DFT results

formula  space group  theory  result  expt.
(H3O)ClO4  P21/c  r2SCAN+rVV10  mean electron effective mass 0.61 m_e  -
PbS (lead(II) sulfide)  Pnma  r2SCAN+rVV10  hole mass (along b) 0.27 m_e; hole mass (along c) 0.29 m_e; hole mass (along a) 1.4 m_e  PbS (Fm-3m): hole mass = 0.1 m_e (approximate); PbS (halite, Fm-3m): hole mass = 0.1 m_e (density-of-states)
Er2CoSi2  C2/m  r2SCAN meta-GGA  shear modulus 75.1 GPa; Young's modulus 183 GPa; Poisson ratio 0.22; density 8.20 g/cm³; hydrostatic bulk modulus 107 GPa; universal anisotropy index 0.10  -
CaLa2BiO6  R3  r2SCAN meta-GGA  volume 16.0 Å³/atom  -